Computed values

DFT (r2SCAN) gives an O atom (bonded to 2 In and 1 Ga; 3.20 Å from the defect) at interstitial H (charge -1; as a hydroxyl; nearest metals In at 2.6 Å, In at 2.6 Å, In at 2.8 Å, In at 2.9 Å and In at 3.3 Å) in amorphous In-Ga-O with In:Ga = 2:1 (remark: not checked against measurements; a learned potential made the glass; metals trap two of the electrons, and in HSE06 such forms are almost never as stable as charge +1; without the cell's charged background, about 0.2 eV higher per unit of positive charge; with the core hole its sign may differ) an initial-state O 1s core-level binding energy shift relative to the O average in the defect-free film of -0.12 eV and an initial-state oxygen 1s core-electron binding energy minus that of the same atom without the defect of 0.33 eV.